the elementary step NH<sub>2</sub>NH* + * → NH<sub>2</sub>N* + H* on Ru(0001) was studied in harmonic transition-state theory on rev-vdW-DF2 (remark: this method missed its lab check on barriers), where its base-10 logarithm of the forward reaction rate constant in s⁻¹ at 200 °C equals 1.7, its base-10 logarithm of the forward reaction rate constant in s⁻¹ at 300 °C equals 3.8, its base-10 logarithm of the forward reaction rate constant in s⁻¹ at 400 °C equals 5.3 and its 300 °C reverse rate constant per site at unit coverages, log10(k/s⁻¹) equals 0.5.